With LAK on r2SCAN geometries, we obtain for a Zn atom (neighbours O at 1.94, 1.96 and 1.98 Å; nearest metal Zn at 2.64 Å; 1.86 Å from the defect) with the most spin in its sphere at an O vacancy with one H 2.1 Å away (charge 0; as H on metal; the missing O was bonded to 1 In, 1 Ga and 2 Zn; the metals nearest to the vacant site are Zn at 1.6 Å, Zn at 1.9 Å, In at 2.2 Å, Ga at 3.0 Å and Ga at 3.5 Å) in amorphous InGaZnO_x (In/Ga/Zn molar ratio 1/1/2) (remark: not checked against measurements; a learned potential made the glass; it may ionize in a larger cell; the isotropic part lacks core polarization; this form is never the stable one in HSE06) a ⁶⁷Zn isotropic hyperfine parameter A_iso of 247 MHz, a smallest-magnitude principal value of the ⁶⁷Zn hyperfine tensor of 235 MHz, an intermediate-magnitude principal value of the ⁶⁷Zn hyperfine tensor of 236 MHz and a largest-magnitude ⁶⁷Zn A-tensor principal component of 269 MHz. With LAK on r2SCAN geometries, we obtain for a Zn atom (neighbours O at 1.95, 1.96 and 2.20 Å; H at 1.56 Å; nearest metal Zn at 2.73 Å; 1.56 Å from the defect) at an O vacancy holding one H (charge 0; as H on metal; the missing O was bonded to 1 Ga and 3 Zn; nearest metals Zn at 1.5 Å, Zn at 1.9 Å, Zn at 2.3 Å, Ga at 2.5 Å and In at 3.6 Å) in amorphous InGaZnO_x (In/Ga/Zn molar ratio 1/3/6) (remark: not checked against measurements; a learned potential made the glass; it may ionize in a larger cell; the isotropic part lacks core polarization; this form is never the stable one in HSE06) a ⁶⁷Zn isotropic hyperfine parameter A_iso of 73.3 MHz, a smallest-magnitude principal value of the ⁶⁷Zn hyperfine tensor of 71.0 MHz, an intermediate-magnitude principal value of the ⁶⁷Zn hyperfine tensor of 71.1 MHz and a largest-magnitude ⁶⁷Zn A-tensor principal component of 77.8 MHz. With HSE06 on r2SCAN geometries, we obtain for a Zn atom (neighbours O at 1.96, 1.97 and 2.22 Å; nearest metal Zn at 2.60 Å; 2.19 Å from the defect) with the most spin in its sphere at an O vacancy holding one H (charge 0; as H on metal; the missing O was bonded to 4 Zn; nearest metals Zn at 1.9 Å, Zn at 1.9 Å, Zn at 2.2 Å, Zn at 2.7 Å and Zn at 2.9 Å) in Ga-Zn-O in the amorphous phase (Ga:Zn at. ratio 1:5) (remark: not checked against measurements; a learned potential made the glass; it may ionize in a larger cell; the isotropic part lacks core polarization; this form is never the stable one in HSE06) a ⁶⁷Zn isotropic hyperfine parameter A_iso of 367 MHz, a smallest-magnitude principal value of the ⁶⁷Zn hyperfine tensor of 355 MHz, an intermediate-magnitude principal value of the ⁶⁷Zn hyperfine tensor of 358 MHz and a largest-magnitude ⁶⁷Zn A-tensor principal component of 386 MHz. With r²SCAN, we obtain for a Zn atom (neighbours O at 1.87, 1.88 and 1.90 Å; nearest metal Ga at 2.83 Å; 2.78 Å from the defect) at an O vacancy holding one H (charge 0; as H on metal; the missing O was bonded to 2 Ga and 1 Zn; nearest metals Ga at 2.1 Å, Ga at 2.5 Å, Zn at 2.7 Å, Ga at 3.4 Å and In at 3.4 Å) in amorphous InGaZnO4 of low density (5.24 g/cm³) (remark: not checked against measurements; a learned potential made the glass; the isotropic part lacks core polarization; this form is never the stable one in HSE06) a ⁶⁷Zn isotropic hyperfine parameter A_iso of -4.1 MHz, a smallest-magnitude principal value of the ⁶⁷Zn hyperfine tensor of -3.7 MHz, an intermediate-magnitude principal value of the ⁶⁷Zn hyperfine tensor of -4.2 MHz and a largest-magnitude ⁶⁷Zn A-tensor principal component of -4.5 MHz. Calculations on a Zn atom (neighbours O at 1.88, 1.92, 1.97 and 2.10 Å; nearest metal Zn at 2.70 Å; 6.42 Å from the defect) at an O vacancy holding one H (charge 0; as H on metal; the missing O was bonded to 1 In and 2 Zn; nearest metals Zn at 1.6 Å, In at 2.1 Å, In at 2.5 Å, Ga at 3.0 Å and Zn at 3.0 Å) in amorphous InGaZnO_x (In/Ga/Zn molar ratio 1/1/4) with LAK on r2SCAN geometries (remark: not checked against measurements; a learned potential made the glass; the isotropic part lacks core polarization; this form is never the stable one in HSE06) yield a ⁶⁷Zn isotropic hyperfine parameter A_iso of 5.6 MHz, a smallest-magnitude principal value of the ⁶⁷Zn hyperfine tensor of 4.8 MHz, an intermediate-magnitude principal value of the ⁶⁷Zn hyperfine tensor of 5.1 MHz and a largest-magnitude ⁶⁷Zn A-tensor principal component of 6.9 MHz. With HSE06 on r2SCAN geometries, we obtain for a Zn atom (neighbours O at 2.00, 2.13 and 2.14 Å; H at 1.65 Å; nearest metal Zn at 2.81 Å; 1.65 Å from the defect) at an O vacancy holding one H (charge 0; as H on metal; the missing O was bonded to 1 Ga and 2 Zn; nearest metals Zn at 1.7 Å, Ga at 1.9 Å, Zn at 2.3 Å, Zn at 3.2 Å and Zn at 3.4 Å) in Ga-Zn-O in the amorphous phase (Ga:Zn at. ratio 1:2) (remark: not checked against measurements; a learned potential made the glass; it may ionize in a larger cell; the isotropic part lacks core polarization; this form is never the stable one in HSE06) a ⁶⁷Zn isotropic hyperfine parameter A_iso of 5.7 MHz, a smallest-magnitude principal value of the ⁶⁷Zn hyperfine tensor of -1.3 MHz, an intermediate-magnitude principal value of the ⁶⁷Zn hyperfine tensor of 4.0 MHz and a largest-magnitude ⁶⁷Zn A-tensor principal component of 14.4 MHz.